| formula | space group | functional | remark | result |
|---|---|---|---|---|
| AlB2-type titanium diboride | - | rev-vdW-DF2 | not checked against measurements | ΔfH at T = 298 K within the harmonic approximation -1.089 eV atom⁻¹ |
| NbCl4 | C2/m | r²SCAN+rVV10//rev-vdW-DF2 | not checked against measurements | enthalpy of formation at 298 K from solid Nb and Cl2 gas at 1 bar (harmonic approximation) -1.601 eV atom⁻¹ |
| Rh7B3 | P63mc | RPBE//rev-vdW-DF2 | not checked against measurements | ΔfH at T = 298 K within the harmonic approximation -0.266 eV atom⁻¹ |
| rutile iridium oxide | - | optB88-vdW//rev-vdW-DF2 | not checked against measurements | enthalpy of formation at 298 K from solid Ir and O2 gas at 1 bar (harmonic approximation) -1.003 eV atom⁻¹ |
| rock salt zirconium carbide | Fm-3m | optB88-vdW//rev-vdW-DF2 | not checked against measurements | ΔfH at T = 298 K within the harmonic approximation -0.997 eV atom⁻¹ |
| AlH3 | R-3c | r²SCAN+rVV10//rev-vdW-DF2 | not checked against measurements | enthalpy of formation at 298 K from solid Al and H2 gas at 1 bar (harmonic approximation) -0.054 eV atom⁻¹ |
| MoO2I2 | C2/c | r²SCAN+rVV10//rev-vdW-DF2 | not checked against measurements; has imaginary modes; its phonons are doubtful | ΔHf(298 K), harmonic, vs. Mo(s), O2(g, 1 bar) and I2(g, 1 bar) -1.385 eV atom⁻¹ |
| CdCl2-type nickel iodide | R-3m | RPBE//rev-vdW-DF2 | not checked against measurements; open d shells are described poorly without a U | enthalpy of formation at 298 K from solid Ni and I2 gas at 1 bar (harmonic approximation) -0.108 eV atom⁻¹ |
| CuO (cupric oxide) | P42/mmc | RPBE//rev-vdW-DF2 | not checked against measurements; open d shells are described poorly without a U | enthalpy of formation at 298 K from solid Cu and O2 gas at 1 bar (harmonic approximation) -0.443 eV atom⁻¹ |
| IrF3 (iridium trifluoride) | R-3c | RPBE//rev-vdW-DF2 | not checked against measurements | enthalpy of formation at 298 K from solid Ir and F2 gas at 1 bar (harmonic approximation) -1.130 eV atom⁻¹ |
| HfP2 (hafnium diphosphide) | Pnma | rev-vdW-DF2 | not checked against measurements | enthalpy of formation at 298 K from solid Hf and black phosphorus (harmonic approximation) -0.976 eV atom⁻¹ |
| orthorhombic dimolybdenum carbide | - | rev-vdW-DF2 | not checked against measurements | ΔfH at T = 298 K within the harmonic approximation -0.188 eV atom⁻¹ |
| Pd-Al compound PdAl | P213 | rev-vdW-DF2 | counts from a falsely ferromagnetic state of an element | ΔfH at T = 298 K within the harmonic approximation -0.905 eV atom⁻¹ |
| zinc blende copper(I) chloride | F-43m | RPBE//rev-vdW-DF2 | not checked against measurements; has imaginary modes | enthalpy of formation at 298 K from solid Cu and Cl2 gas at 1 bar (harmonic approximation) -0.327 eV atom⁻¹ |
| TaI4 | P-1 | RPBE//rev-vdW-DF2 | not checked against measurements | enthalpy of formation at 298 K from solid Ta and I2 gas at 1 bar (harmonic approximation) -0.431 eV atom⁻¹ |
| WC-type ruthenium carbide | - | r²SCAN+rVV10//rev-vdW-DF2 | not checked against measurements; has imaginary modes | ΔfH at T = 298 K within the harmonic approximation 0.561 eV atom⁻¹ |